First-principles data

| compound | space group | system | method | remark | result | measured |
|---|---|---|---|---|---|---|
| CuPt-ordered GaInAs2 | R3m | (11-20) surface, 6.2 Å film | r²SCAN | - | average distance from each atom to its closest neighbor 2.491 Å; film thickness measured between the outermost atomic centers 4.812 Å; minimum nearest-neighbour distance 2.426 Å | - |
| monoclinic Cu-Al compound CuAl₃ | #12 | - | PBEsol | - | density of states within about 0.4 eV of the Fermi energy 0.338 states/eV per atom | - |
| tetragonal tantalum niobium carbide Ta₂NbC₃(001) surface | #139 | 20.0 Å film | PBEsol | - | E_surf 1.66 J m⁻² | - |
| rhombohedral Al₂NP | #166 | - | PET-OMAD-S (machine-learned potential) | without LO-TO splitting | highest phonon wavenumber at q = 0 (without LO–TO splitting) 494 cm⁻¹ | - |
| tetragonal potassium iron arsenide KFe₂As₂ | #139 | - | AM05 | - | density of states within about 0.2 eV of the Fermi energy 0.890 states/eV per atom; spin polarisation near the Fermi level -66.80 %; maximum atom-resolved spin moment 0.845 μB | - |
| trigonal manganese selenide (MnSe) | #164 | neutral oxygen at an interstitial site, 36-atom cell | PBEsol | - | largest displacement of a host atom 0.750 Å | - |
| LaNbO4 | I41/a | (001) surface, 8.6 Å film | PBEsol | - | E_surf 0.74 J m⁻² | - |
| WC-type NbN | P-6m2 | (11-20) surface, 8.9 Å film | r²SCAN | - | density of states within about 0.2 eV of the Fermi energy 0.524 states/eV per atom | - |
| L12 PtFe3 | Pm-3m | (111) surface, 6.5 Å film | PBEsol | - | vacuum work function 4.81 eV | - |
| YInN2 | P4/mmm | (110) surface, 9.6 Å film | PBE | - | E_surf 0.78 J m⁻² | - |
| rhombohedral zirconium aluminum carbide Zr₅Al₂C₃ | #166 | substitutional tantalum impurity at the zirconium site (site 1 of 3), 6.67% Ta | PBE | - | density of states within about 0.4 eV of the Fermi energy 0.340 states/eV per atom | - |
| wurtzite CdO | P63mc | - | r²SCAN | - | unit-cell parameter a 3.665 Å; lattice constant c 5.663 Å | - |
| trigonal BiAl₃AsSb(112̄0) surface | #156 | 4.3 Å film | r²SCAN | - | calculated minimum direct energy gap 1.995 eV | - |
| hexagonal cesium vanadium bromide CsVBr₃ | #194 | neutral vanadium monovacancy, 30-atom cell, from the pure elements | r²SCAN | not the ground state | E_f 1.57 eV | - |
| R8 germanium | #148 | substitutional arsenic atom (site 2 of 2), 1 in 32 | r2SCAN+SOC | doubtful: it includes the strain energy of another functional's geometry | ΔE_sub 0.26 eV | - |
| tetragonal strontium calcium titanium oxide SrCaTi₂O₆ | #121 | substitutional sodium impurity at the calcium site, 1 in 4 | r2SCAN+D3(BJ) | doubtful | total spin magnetic moment of the cell 0.328 μB; maximum atom-resolved spin moment 0.024 μB | - |
| HfSiO4 | I41/amd | (110) surface, 4.7 Å film | HSE06@PBE | - | electron affinity χ 3.32 eV | - |
| hexagonal VScSe₂Te₂ | #187 | substitutional bismuth impurity at the selenium site, 1 in 8 | PET-OMat-S (machine-learned potential) | doubtful: it includes the strain energy of another functional's geometry | ΔE_sub 1.21 eV | - |
| NbWS3Se | P3m1 | neutral S vacancy (site 2 of 3), 24-atom cell | LDA | doubtful | density of states within about 0.4 eV of the Fermi energy 0.427 states/eV per atom | - |
| monoclinic yttrium gallium aluminum nitride YGaAlN₃ | #9 | - | r2SCAN+D3(BJ)-ATM | - | average volume per atom 12.7 Å³/atom | - |
| cubic Lu-Ga compound LuGa₃(111) surface | #221 | 7.2 Å film | LDA | doubtful: it includes the strain energy of another functional's geometry | E_surf 1.28 J m⁻² | - |
| CeMg2Si2-type Pd₂BaAs₂ | - | substitutional potassium impurity at the barium site, 16.7% K | r²SCAN | - | unit-cell parameter a 4.371 Å; lattice constant c 5.793 Å; ⟨d⟩ from the doped site to its 16 NNs 3.550 Å; relative change in mean atomic volume -0.550 % | - |
| rhombohedral ZnCdSSe(112̄0) surface | #160 | 12.0 Å film | PBE+D3(BJ) | - | electron affinity χ 4.12 eV | - |
| tetragonal Pb₃STe₂ | #139 | neutral lead monovacancy (next to 1 S and 5 Te), 30-atom cell, from the pure elements | r²SCAN | doubtful: it includes the strain energy of another functional's geometry | E_f 1.73 eV | - |
| 4H-SiC | P63mc | (10-10) surface, 8.0 Å film, hydrogen-capped | PBEsol | - | ionization energy 5.01 eV | - |
| tetragonal barium iridium phosphide BaIr₂P₂ | #139 | substitutional arsenic impurity at the phosphorus site, 10% As | PBEsol | - | unit-cell parameter a 3.950 Å; lattice constant c 12.54 Å; ⟨d⟩ from the doped site to its 4 NNs 2.491 Å; relative change in mean atomic volume 0.678 % | - |
| Zn2Sn2As3P | C2 | - | PBEsol | doubtful: the gap is so narrow that the bands may be crossed or inverted | calculated energy gap 0.10 eV | - |
| CsCl-type FeCo(110) surface | - | 12.1 Å film | revPBE | - | net spin moment 2.28 Bohr magnetons per atom | - |
| tetragonal MoCSi | #107 | - | r²SCAN | - | density of states within about 0.4 eV of the Fermi energy 0.558 states/eV per atom | - |
| hexagonal Ru₆LaDyB₃C | #187 | - | PBE | - | formation enthalpy -0.33 eV per atom | - |
| trigonal Ga₂In₂SSe₃ | #156 | substitutional mercury impurity at the gallium site (next to 1 Ga and 3 Se), 1 in 8 | PET-OMat-S+D3(BJ) (machine-learned potential) | - | ΔE_sub 1.19 eV | - |
| tetragonal zinc telluride (ZnTe) | #119 | under +1.5% of biaxial strain in the (001) plane | HSE06@PBE | - | calculated largest energy gap near the Fermi level 2.038 eV; calculated energy separation between the highest filled and lowest empty states 2.038 eV | unstrained ZnTe (F-43m): band gap = 2.26 eV (298 K) |